Calculated properties

* amorphous Al<sub>2</sub>O<sub>3</sub> with 7.2 F/nm², ligand transfer F* + HCOOH → HCOO* + HF, which hands HCOO to a top Al atom (originally bonded to 2 O and 2 F), 1.11 nm² cell: HSE06-D3(BJ)//r²SCAN+rVV10 (remark: r2SCAN+rVV10 missed its lab check on barriers; no saddle was found; one patch of a glass that a learned potential made; the barrier may be largely the molecule's release from another site; the ligand ends on another atom; the surface is metastable, as it has a lower form) ΔE‡ relative to the adsorbed state 1.05 eV
* (101) face of α-cristobalite (SiO<sub>2</sub>) bearing 4.9 single silanols (≡Si–OH) per square nanometre, reaction O-SiH(NMe2)2* + MeOH → O-SiH(NMe2)(OMe)* + HNMe2 (co-reactant's ligand exchange; following O-H* + SiH(NMe2)3 → O-SiH(NMe2)2* + HNMe2; the grafted Si is bonded to one O of the surface), 1.63 nm² cell: r²SCAN+rVV10 (remark: this method missed its lab check on barriers) transition-state energy above the adsorbed reactants 0.80 eV, transition-state energy relative to the separated reactants 0.00 eV, back-reaction barrier from the surface-bound products 0.85 eV
* slab of Ge(111) whose top-layer atoms are each capped with one H, etch step (*Ge)GeBr3 + HCl(g) → *GeH + GeBr3Cl(g) (HCl breaking the last Ge-Ge back bond), 1.25 nm² cell: HSE06-D3(BJ)//r²SCAN+rVV10 with a ωB97M-V cluster correction (remark: r2SCAN+rVV10 missed its lab check on barriers; a barrierless path may exist) intrinsic activation barrier (referenced to the adsorbed reactants) 2.67 eV, transition-state energy relative to the separated reactants 2.42 eV, energy barrier for the back reaction from the adsorbed product complex 2.29 eV, overall E<sub>a</sub> (max. rise from any state to a later one, incl. desorption) 2.67 eV
* Si(100)-(2×1):H, one H per surface dimer atom, reaction Si-H* + Sb(NMe2)3 → Si-Sb(NMe2)2* + HNMe2 (ligand exchange on a hydrogen-ended surface), 1.18 nm² cell: rev-vdW-DF2//r²SCAN+rVV10 (remark: not checked against measurements) transition-state energy relative to the adsorbed state 0.45 eV, transition-state energy relative to the separated reactants -0.13 eV, reverse barrier height with respect to the products in their adsorbed state 0.45 eV
* β-Si3N4(0001) with 6.0 NH2 and 6.0 NH per nm², reaction N-H* + ZnMe2 → N-ZnMe* + CH4 (first ligand exchange), 1.50 nm² cell: HSE06-D3(BJ)//r²SCAN+rVV10 with a CCSD(T) cluster correction (remark: r2SCAN+rVV10 missed its lab check on barriers) transition-state energy above the adsorbed reactants 1.39 eV, transition-state energy relative to the separated reactants 0.70 eV, back-reaction barrier from the surface-bound products 1.80 eV, overall E<sub>a</sub> (max. rise from any state to a later state, incl. desorption) 1.39 eV
* wurtzite-phase ZnO(0001) ALD starting surface with 5.6 bridging hydroxyls (OH) per nm², reaction O-H* + O-InMe2* → (O)2InMe* + CH4 (later ligand exchange; following O-H* + InMe3 → O-InMe2* + CH4; the grafted In is bonded to one O and one OH of the surface), 1.08 nm² cell: r²SCAN+rVV10 (remark: this method missed its lab check on barriers; may be largely strain; the polar slab has an unscreened field) activation energy referenced to an intermediate 0.88 eV, reverse activation energy from an intermediate 0.83 eV
* (100) LiF, ligand transfer F* + BBr3 → Br* + BFBr2, which hands Br to a top Li atom (originally bonded to 5 F), 1.18 nm² cell: rev-vdW-DF2//r²SCAN+rVV10 (remark: r2SCAN+rVV10 missed its lab check on barriers; a lower path may exist; the saddle may be that of another motion) ΔE‡ relative to the adsorbed state 0.45 eV, transition-state energy relative to the separated reactants -0.20 eV, reverse barrier (from the adsorbed state) 0.46 eV
* H-terminated Si<sub>0.5</sub>Ge<sub>0.5</sub>(100)-(2×1) with one H per dimer atom, etch step (*Si)Ge(OH)3 + H2O(g) + H2O(g) → *SiH + Ge(OH)4(g) + H2O(g) (H2O breaking the last Ge-Si back bond, with a second H2O as the proton's relay; once the site has reacted with 2 H2O), at the Ge that starts bonded to O at 1.78, O at 1.79, O at 1.80 and Si at 2.40 Å, whose 2.40 Å bond breaks, 1.22 nm² cell: RPBE//r²SCAN+rVV10 (remark: r2SCAN+rVV10 missed its lab check on barriers; one random arrangement of the alloy; the relay never takes the proton) intrinsic activation barrier (referenced to the adsorbed reactants) 2.13 eV, transition-state energy relative to the separated reactants 1.67 eV
* GaF3(01-12) at its fivefold site, ligand transfer F* + HI → I* + HF, which hands I to a top Ga atom (originally bonded to 5 F), 2.01 nm² cell: RPBE//r²SCAN+rVV10 (remark: r2SCAN+rVV10 missed its lab check on barriers; a barrierless path may exist; a lower path may exist; the saddle may be that of another motion) ΔE‡ relative to the adsorbed state 0.69 eV, transition-state energy relative to the separated reactants 0.52 eV, energy barrier of the back reaction from the adsorbed products 0.01 eV
* otherwise adsorbate-free Ge(001)-(2×1), reaction CH3* + H* → CH4(g) (recombinative desorption) at neighbouring atoms of two dimers in one row (Ge-CH3 and Sn-H), 2.56 nm² cell: r²SCAN+rVV10 (remark: this method missed its lab check on barriers) activation barrier 2.42 eV, reverse barrier height with respect to the products in their adsorbed state 2.08 eV
* (10-10) surface of AlN with one NH<sub>2</sub> group on each outermost aluminum atom and one hydrogen atom on each outermost nitrogen atom, reaction N-AlMeCl* + H → N-AlCl* + CH4 (ligand's removal by a hydrogen atom; following N-H* + AlMe2Cl → N-AlMeCl* + CH4; the grafted Al is bonded to one N and one NH2 of the surface), 0.93 nm² cell: RPBE//r²SCAN+rVV10 (remark: not checked against measurements) transition-state energy above the adsorbed reactants 0.47 eV, transition-state energy relative to the separated reactants 0.62 eV, back-reaction barrier from the surface-bound products 2.24 eV, overall E<sub>a</sub> (max. rise from any state to a later state, incl. desorption) 0.62 eV
* F-terminated m-HfO<sub>2</sub>(-111) (18.3 F nm⁻²), ligand transfer F* + In(CH3)3 → CH3* + InF(CH3)2, which hands CH3 to a top Hf atom (originally bonded to 5 F and 3 O), 1.31 nm² cell: rev-vdW-DF2//r²SCAN+rVV10 (remark: r2SCAN+rVV10 missed its lab check on barriers; a barrierless path may exist; a lower path may exist; the starting site has a lower form; the surface is metastable, as it has a lower form) ΔE‡ relative to the adsorbed state 0.51 eV, transition-state energy relative to the separated reactants 0.06 eV, energy barrier of the back reaction from the adsorbed products 0.98 eV
* diamond(100)-(2×1), with one F on each dimer atom, etch step (*C)2(*CF)CF + F(g) → (*C)(*CF)CF2 + *C• (F• breaking the C-C back bond), 1.01 nm² cell: rev-vdW-DF2//r²SCAN+rVV10 (remark: r2SCAN+rVV10 missed its lab check on barriers; semilocal DFT tends to lower or remove radicals' barriers) ΔE‡ relative to the adsorbed state 2.48 eV, transition-state energy relative to the separated reactants 2.37 eV, E<sub>a</sub>,rev 0.82 eV
* hydroxylated monoclinic ZrO2(-111), with 4.5 bridging OH per nm², reaction O-H* + AlMe2(OiPr) → O-AlMe(OiPr)* + CH4 (first ligand exchange), 1.33 nm² cell: HSE06-D3(BJ)//r²SCAN+rVV10 (remark: r2SCAN+rVV10 missed its lab check on barriers) transition-state energy above the adsorbed reactants 0.69 eV, transition-state energy relative to the separated reactants -2.71 eV, back-reaction barrier from the surface-bound products 1.68 eV
* bare anatase TiO<sub>2</sub>(001), etch step COF2(g) → COF (on 1 O and 1 Ti) + F (on 1 Ti) (COF2 breaking its C-F bond), 1.28 nm² cell: HSE06-D3(BJ)//r²SCAN+rVV10 (remark: not checked against measurements; a barrierless path may exist; a higher saddle may lie on the way; the path starts from an adduct; the saddle covers only a later part of the step; the surface is metastable, as it has a lower form) ΔE‡ relative to the adsorbed state 0.71 eV, transition-state energy relative to the separated reactants -1.92 eV
* SrTiO<sub>3</sub> (amorphous), reaction Sr-O + NH3 → Sr-NH2 + H-O of one molecule with one Sr-O bond, at the bond with the lowest transition state found: r²SCAN+rVV10 (remark: barely checked against measurements; a learned potential made the glass; probably about 0.2 eV too low, to judge by coupled cluster on molecules; the search is unsure in glasses with a metal; the attacked bond doesn't fully break) transition-state energy above the molecule's lowest state beside the bond 0.54 eV
* amorphous InGaZnO4 with 6.9 OH per nm², reaction O-H* + InCl3 → O-InCl2* + HCl (first ligand exchange), 1.16 nm² cell: RPBE//r²SCAN+rVV10 (remark: r2SCAN+rVV10 missed its lab check on barriers; a lower path may exist; a more strongly bound state lies off this path; one patch of a glass that a learned potential made; the gas binds more strongly elsewhere, from where a barrier would be higher) transition-state energy above the adsorbed reactants 1.06 eV, overall E<sub>a</sub> (max. rise from any state to a later state, incl. desorption) 1.06 eV
* hydroxylated rutile SnO<sub>2</sub>(110) with 4.7 terminal OH and 4.7 bridging OH per nm², reaction OH* + HCOOH → O2CH* + H2O (surface group's replacement), 1.29 nm² cell: r²SCAN+rVV10 (remark: not checked against measurements; sensitive to the slab's thickness) transition-state energy relative to the adsorbed state 1.03 eV, transition-state energy relative to the separated reactants 0.26 eV, reverse barrier height with respect to the products in their adsorbed state 1.01 eV
* clean Ni(111), etch step CHF3(g) → CHF2 (on 1 Ni) + F (on 3 Ni) (CHF3 breaking its C-F bond), 0.83 nm² cell: RPBE//r²SCAN+rVV10 (remark: not checked against measurements) ΔE‡ relative to the adsorbed state 1.74 eV, transition-state energy relative to the separated reactants 1.97 eV, E<sub>a</sub>,rev 1.22 eV, max_(i<j) (E<sub>j</sub> − E<sub>i</sub>) along the reaction path 1.97 eV
* hydroxylated β-Ga<sub>2</sub>O<sub>3</sub>(010) with 5.8 terminal and 5.8 bridging OH/nm², reaction O-Ga(NMe2)2* + H2O → O-Ga(NMe2)(OH)* + HNMe2 (co-reactant's ligand exchange; following O-H* + Ga(NMe2)3 → O-Ga(NMe2)2* + HNMe2; the grafted Ga is bonded to one O and one OH of the surface), 1.37 nm² cell: rev-vdW-DF2//r²SCAN+rVV10 (remark: r2SCAN+rVV10 missed its lab check on barriers; a higher saddle may lie on the way; the saddle covers only a later part of the step) transition-state energy relative to the adsorbed state 0.59 eV, transition-state energy relative to the separated reactants -0.21 eV
* bare Rh(111), etch step CCl4(g) → CCl3 (on 2 Rh) + Cl (on 3 Rh), where the CCl3 is held only through its Cl, with no bond from its C to the surface (CCl4 breaking its C-Cl bond), 0.99 nm² cell: RPBE//r²SCAN+rVV10 (remark: not checked against measurements; its electronic state is in doubt; r2SCAN+rVV10's magnetism here may be an artefact) ΔE‡ relative to the adsorbed state 0.04 eV, transition-state energy relative to the separated reactants 0.55 eV, max_(i<j) (E<sub>j</sub> − E<sub>i</sub>) along the reaction path 0.55 eV
* GaAs(110) surface without adsorbates, reaction AsH3(g) → AsH2* + H* (dissociative adsorption; AsH2 goes to the Ga atom and H to the Bi atom) at two bonded surface atoms (bare Ga and bare Bi), 1.35 nm² cell: r²SCAN+rVV10 (remark: this method missed its lab check on barriers) transition-state energy relative to the adsorbed state 1.05 eV, transition-state energy relative to the separated reactants 0.40 eV, reverse reaction barrier 0.50 eV
* 4H-SiC(0001), with one H on each top Si atom, etch step (*C)3Si• + CH3F(g) → (*C)3SiF + CH3(g) (the dangling bond taking F from CH3F), 0.98 nm² cell: HSE06-D3(BJ)//r²SCAN+rVV10 (remark: this method missed its lab check on barriers; a barrierless path may exist; on the hexagonally stacked one of this polytype's two terraces; semilocal DFT tends to lower or remove radicals' barriers) intrinsic activation barrier (referenced to the adsorbed reactants) 0.73 eV, transition-state energy relative to the separated reactants 0.60 eV, energy barrier for the back reaction from the adsorbed product complex 2.41 eV
* ZnSnO<sub>3</sub> (amorphous), reaction Sn-O + HF → Sn-F + H-O of one molecule with one Sn-O bond, at the bond with the lowest transition state found: PBE0-D3(BJ) on r²SCAN+rVV10 geometries (remark: barely checked against measurements; a learned potential made the glass; probably about 0.2 eV too low, to judge by coupled cluster on molecules; the search is unsure in glasses with a metal; the molecule may have easier ways to react; the attacked bond doesn't fully break) transition-state energy above the molecule's lowest state beside the bond 0.30 eV